Simulation summary

When Li5InO4 (C2/m) is calculated with r2SCAN+D3(BJ), the mean electron mass is 0.56 m_e.

When Ag2ScGaSSe3 (P1) is calculated with DFT (PBEsol) (remark: doubtful), the mean electron mass is 0.31 m_e.

We ran DFT (LDA) on LiAgAl₂Se₄ (I-4) and found that its mean electron mass is 0.18 m_e.

When BaIn₂TeSe₃ (C2) is calculated with DFT (PBEsol), the mean electron mass is 0.31 m_e.

When Ba4N2FBr (R-3m) is calculated with DFT (r2SCAN), the mean electron mass is 0.62 m_e.

When MgSiPAs (I2₁2₁2₁) is calculated with GLLB-SC, the mean electron mass is 0.36 m_e.

We ran hybrid DFT (HSE06) on Cs₂ThAu₂Se₄ (C2/m) and found that its mean electron mass is 0.51 m_e.

When Cd6PbTe7 (R3m) is calculated with DFT (r2SCAN), the mean electron mass is 0.16 m_e.

When Pb4Cd2S3Se3 (C2/m) is calculated with DFT (r2SCAN) (remark: doubtful), the mean electron mass is 0.19 m_e.

We ran TASK on MgLuCuP2 (P3m1) and found that its mean electron mass is 0.39 m_e.

We ran mBJ on SrCO₃ (Ama2) and found that its mean electron mass is 2.09 m_e.

When Cs₄Li₄Te₃Se (I4mm) is calculated with r2SCAN+D3(BJ) (remark: doubtful), the mean electron mass is 0.73 m_e.

When Cs2LaBiS4 (P2/m) is calculated with DFT (r2SCAN), the mean electron mass is 0.41 m_e.

We ran DFT (r2SCAN) on Ga₄AlN₅ (I-4) and found that its mean electron mass is 0.21 m_e.

We ran DFT (r2SCAN) on MgPb₄Se₄S (Immm) and found that its mean electron mass is 0.21 m_e.

When NaLiSeO₄ (F-43m) is calculated with DFT (PBEsol), the mean electron mass is 0.63 m_e.

When LaAgSe₂ (P2/m) is calculated with DFT (r2SCAN), the mean electron mass is 0.73 m_e.

We ran HSE03 on Hf2Nb3V3S12 (P1) (remark: doubtful) and found that its mean electron mass is 0.98 m_e.

We ran MGGAC on BeAg₂TiO₄ (I-42m) and found that its mean electron mass is 0.51 m_e.

When InAl₃P₃Sb (P3m1) is calculated with DFT (r2SCAN) (remark: doubtful), the mean electron mass is 0.35 m_e.

We ran optB88-vdW on Sn₃S₃Se₂Te (R3) and found that its mean electron mass is 0.28 m_e.

We ran DFT (r2SCAN) on LuRhF₆ (R-3) (remark: doubtful: two programs disagree under PBEsol) and found that its mean electron mass is 1.92 m_e.

We ran DFT (PBEsol) on K3Lu3Se4S2 (C2/m) (remark: doubtful) and found that its mean electron mass is 0.52 m_e.

When MgPbSe₂ (P-3m1) is calculated with vdW-DF3-opt2, the mean electron mass is 0.27 m_e.

We ran DFT (r2SCAN) on CsK₃S₂ (P-4m2) and found that its mean electron mass is 0.37 m_e.

We ran mBJ on Au₃NbTe₄ (P-43m) (remark: doubtful) and found that its mean electron mass is 1.16 m_e.

When Au2TiSe3 (Imm2) is calculated with DFT (r2SCAN) (remark: doubtful), the mean electron mass is 2.69 m_e.

We ran DFT (PBEsol) on Ba₂GaTaO₆ (Fm-3m) (remark: doubtful) and found that its mean electron mass is 1.14 m_e.

We ran DFT (r2SCAN) on RaCaPd₂O₆ (P3m1) and found that its mean electron mass is 2.64 m_e.

We ran MGGAC on MgCdIn₄O₈ (F-43m) and found that its mean electron mass is 0.25 m_e.

When Y3BiO4Se2 (Amm2) is calculated with DFT (r2SCAN), the mean electron mass is 0.93 m_e.

When CaMgSe₂ (C2/m) is calculated with DFT (LDA), the mean electron mass is 0.23 m_e.